Simulation summary

[DFT-r2SCAN] trigonal Hf2N4Zr3 (P-3m1): real part of the dielectric function at 633 nm = -7.5, optical dielectric constant (imaginary part, 633 nm) = 9.2
[r2SCAN+rVV10] Ba2Pt4SnBi3 (P-4m2): real part of the dielectric function at 633 nm = -4.7, optical dielectric constant (imaginary part, 633 nm) = 16
[DFT-r2SCAN] Sc5Al3C4 (P4/mbm): real part of the dielectric function at 633 nm = 9.6, optical dielectric constant (imaginary part, 633 nm) = 14
[DFT-r2SCAN] hexagonal AlMn3Ta2 (P6_3/mmc): real part of the dielectric function at 633 nm = 1.6, optical dielectric constant (imaginary part, 633 nm) = 29
[DFT-r2SCAN] CaHfCu4Al2 (P-6m2): real part of the dielectric function at 633 nm = 0.52, optical dielectric constant (imaginary part, 633 nm) = 17
[DFT-r2SCAN] orthorhombic B6CeCr2 (Immm): real part of the dielectric function at 633 nm = 0.47, optical dielectric constant (imaginary part, 633 nm) = 19
[DFT-r2SCAN] orthorhombic Au3Mg2Sr (Cmcm): real part of the dielectric function at 633 nm = -10, optical dielectric constant (imaginary part, 633 nm) = 14
[DFT-r2SCAN] orthorhombic CuLaSi3Y (Fmmm): real part of the dielectric function at 633 nm = -1.0, optical dielectric constant (imaginary part, 633 nm) = 22